Task: estimate the r2SCAN+D3(BJ)-ATM result for CdMg$_3$STe$_3$ (R3m, #160).
Answer: calculated band gap E$_g$ 2.19 eV

Q: What does LAK give for Ni$_2$B (I4/mcm, #140) (under biaxial strain of +2% in the (001) plane)?
A: The calculated band gap E$_g$ is 0.00 eV.
As measured, unstrained Ni2B (I4/mcm) has a band gap of 0 eV (metallic, no gap).

Q: What does HSE06 give for Co$_3$Fe$_2$Ge (P$\bar{3}$m1, #164) (-3% [0001] uniaxial strain, lateral dimensions fixed)?
A: The calculated band gap E$_g$ is 0.00 eV.

Q: What does PBEsol give for CaBiS2Br (C2/m)?
A: The calculated band gap E$_g$ is 1.98 eV.

Task: estimate the PBEsol result for Cu2AlBSe4 (I-4) (-3% uniaxial strain along [001]).
Answer: calculated band gap E$_g$ 1.40 eV

Task: estimate the rev-vdW-DF2+SOC result for CrGe (P2$_1$3, #198) ((001)-plane biaxial strain: +1.5%, cell clamped out of plane).
Answer: calculated band gap E$_g$ 0.00 eV

Q: What does HSE06 give for NbWC$_2$ (Pmm2, #25) (at the lattice parameters of WMoC$_2$)?
A: The calculated band gap E$_g$ is 0.00 eV.

Q: What does r2SCAN+SOC give for Ga$_4$N$_3$As (Cm, #8)?
A: The calculated band gap E$_g$ is 0.00 eV.

Task: estimate the HISS result for Al$_2$AgAu$_2$La (P$\bar{3}$m1, #164) (at the lattice parameters of SrAu$_2$AgAl$_2$).
Answer: calculated band gap E$_g$ 0.00 eV

Task: estimate the B1WC result for Al$_2$InP$_2$As (Cm, #8).
Answer: calculated band gap E$_g$ 2.27 eV

Q: What does rVV10 give for ZnPb$_2$O$_2$Br$_2$ (C2/m, #12)?
A: The calculated band gap E$_g$ is 2.22 eV.

Task: estimate the PBEsol result for In$_2$CdNi$_9$ (P$\bar{3}$m1, #164) (at the lattice parameters of Pt$_9$CdIn$_2$).
Answer: calculated band gap E$_g$ 0.00 eV